Computed values

crystal, symmetry, functional, result
KYS2, R-3m, WC, lowest optical phonon at the zone centre (negative if imaginary) 108.3 cm⁻¹
AgAlSTe, "I2₁2₁2₁, No. 24", r2SCAN meta-GGA, hole mass (harmonic mean over directions) 0.539 m_e
KPbSb, "P6₃mc, No. 186", AM05, electron effective mass 0.23 m_e
Pt₈Sn, "I4/mmm, No. 139", PET-OMat-S (machine-learned potential), formation energy -0.16 eV/atom